PbH3Br [Cmc21] | HSE06+D3 | lowest optical phonon at the zone centre (negative if imaginary) 24.86 cm⁻¹
Heusler AlFe2V, (001) in-plane biaxial strain of +0.5% | PET-OMat-S (machine-learned potential) | lowest optical phonon at the zone centre (negative if imaginary) 230.8 cm⁻¹
WTa6 [C2/m, No. 12] | SevenNet-l3i5 (machine-learned potential) | lowest optical phonon at the zone centre (negative if imaginary) 72.37 cm⁻¹
GaNaSSe [P3m1, No. 156] | rev-vdW-DF2 | lowest optical phonon at the zone centre (negative if imaginary) -28.09 cm⁻¹
NaAuI6 [P-1] | GGA-PBEsol | lowest optical phonon at the zone centre (negative if imaginary) 21.63 cm⁻¹
CdMn2Rh3 [P4/mmm] | PET-OMat-S (machine-learned potential) | lowest optical phonon at the zone centre (negative if imaginary) 92.39 cm⁻¹
CH3N3O2S [P-1, No. 2], at 1.5 GPa | PET-MAD-S 1.6+D3(BJ) (machine-learned potential) | lowest optical phonon at the zone centre (negative if imaginary) 61.65 cm⁻¹
PdCoRuV [Pmmm, No. 47] | GGA-PBEsol | lowest optical phonon at the zone centre (negative if imaginary) 53.77 cm⁻¹
carbon tetrafluoride [C2/c, No. 15], at 8 GPa | PET-OMAD-S+D3(BJ) (machine-learned potential) | lowest optical phonon at the zone centre (negative if imaginary) 88.42 cm⁻¹
C6H12N2S4 [P-1, No. 2], at 1 GPa | rVV10 | lowest optical phonon at the zone centre (negative if imaginary) 75.93 cm⁻¹
VNi [Amm2] | SevenNet-0 (machine-learned potential) | lowest optical phonon at the zone centre (negative if imaginary) 17.24 cm⁻¹
Y3Rh2LiIn3 [P-62m] | PET-OMAD-S (machine-learned potential) | lowest optical phonon at the zone centre (negative if imaginary) 80.03 cm⁻¹
NaBrF6 [R-3m, No. 166] | GGA-PBEsol | lowest optical phonon at the zone centre (negative if imaginary) -111.8 cm⁻¹ | mean electronic relative permittivity 2.318 | long-wavelength refractive index (mean over directions) 1.522 | birefringence (extraordinary less ordinary index) -0.016
InSc2YN4 [Pmmm, No. 47] | GGA-PBEsol | lowest optical phonon at the zone centre (negative if imaginary) 105.9 cm⁻¹
ScGaWO6 [P-31c] | GGA-PBEsol | lowest optical phonon at the zone centre (negative if imaginary) 68.60 cm⁻¹ | mean electronic relative permittivity 5.593 | long-wavelength refractive index (mean over directions) 2.365 | birefringence (extraordinary less ordinary index) -0.166
Ba2NaO6Br [Fm-3m, No. 225] | GGA-PBEsol | lowest optical phonon at the zone centre (negative if imaginary) 103.3 cm⁻¹ | birefringence (extraordinary less ordinary index) 0.000
ordered CuGa0.5Al0.5TeSe [C2, No. 5] | MACE-MPA-0+D3(BJ) (machine-learned potential) | lowest optical phonon at the zone centre (negative if imaginary) 49.43 cm⁻¹
Bi2Sr3S4Te2 [R-3m, No. 166] | HSE06+D3(BJ) | lowest optical phonon at the zone centre (negative if imaginary) 26.24 cm⁻¹
Ni2FeTi [I4/mmm, No. 139] | PET-OMat-S (machine-learned potential) | lowest optical phonon at the zone centre (negative if imaginary) 177.5 cm⁻¹
Sc4FePd [P4/mmm] | PET-OMat-S (machine-learned potential) | lowest optical phonon at the zone centre (negative if imaginary) 64.77 cm⁻¹
SnCdCl6 [R-3, No. 148] | SevenNet-0+D3(BJ) (machine-learned potential) | lowest optical phonon at the zone centre (negative if imaginary) 59.98 cm⁻¹
C3S8 [P-1], at 4.5 GPa | r²SCAN+D3(BJ) | lowest optical phonon at the zone centre (negative if imaginary) 57.96 cm⁻¹
ordered Hg0.2Zn0.8S0.2Se0.8 [I-4m2, No. 119] | Stillinger-Weber (force field) | lowest optical phonon at the zone centre (negative if imaginary) 47.46 cm⁻¹
Fe3Mn2Ge [P63/mmc, No. 194] | GGA-PBEsol | lowest optical phonon at the zone centre (negative if imaginary) 95.78 cm⁻¹